Computed values

formula, symmetry, system, theory, remark, result
IrTi₃Ta₂, R-3m, -, vdW-DF3-opt2, -, volume 16 A^3/atom
W₆VTi, P4/mmm, -, DFT-PBEsol, "doubtful: the average over energy may be far from the value at the Fermi level itself, and can even change the other way", DOS within ~0.2 eV of EF 0.541 states/eV per atom
Sc₄AsSb₂Bi, P2/m, -1.2% biaxial strain in the (001) plane, PET-OMAD-S (machine-learned potential), -, strain energy 2.088 meV atom⁻¹; direction-averaged in-plane stress σip (positive for tension) -1.178 GPa
La4SeS3Po2, Cm, -, Hartree-Fock, -, calculated band-gap energy 7.6 eV
IrRuBaAs₂, I-4m2, -, DFT-HSE06, -, wavenumber of the lowest-lying optical phonon at the Brillouin zone centre (negative if imaginary) 74.18 cm-1
Zn₄PbS₄Te, R3m, -, MACE-MPA-0 (machine-learned potential), -, second-order elastic constant C11 68.76 GPa; second-order elastic constant C12 32.78 GPa; second-order elastic constant C13 30.10 GPa; second-order elastic constant C33 103.1 GPa; second-order elastic constant C44 -41.12 GPa
Sn₃GeO₈, P-4m2, -, DFT-HSE06, -, calculated minimum direct band gap 3.471 eV
TaW₄N₅, P-6m2, -, DFT-PBEsol, -, wavenumber of the lowest-lying optical phonon at the Brillouin zone centre (negative if imaginary) 58.76 cm-1; phonon resistivity ρph perpendicular to c at room temperature 40.20 μΩ-cm; ρph(300 K) along c 58.06 μΩ-cm; electron-phonon mass enhancement parameter λ 1.534; 300 K electron mean free path 1.973 nm
HfMoS2Te2, P-3m1, -, optB88-vdW, doubtful: it relaxed to a cell whose proportions differ from the given one's by over 8%, calculated band-gap energy 0.0 eV
GaInCa₆O₂, Fm-3m, -, MACE-MPA-0 (machine-learned potential), doubtful: the cell and its end members may not have kept one structure, mixing energy relative to Ca₃InO and Ca₃GaO in the Pm-3m structure 3.521 meV atom⁻¹
Al₂CuNi, P-6m2, -, DFT-HSE06, -, calculated band-gap energy 0.0 eV
SnGeSeTe, P2₁/m, -1% uniaxial strain along [010], rSCAN, -, calculated minimum direct band gap 0.643 eV